Simulation summary

[r2SCAN+rVV10] vacancy-ordered double perovskite Rb2ZrCl6 [Fm-3m]: rigidity modulus = 10 GPa, elastic modulus = 24 GPa
[r2SCAN+rVV10] Ca2BiCl [R-3m]: rigidity modulus = 13 GPa, elastic modulus = 33 GPa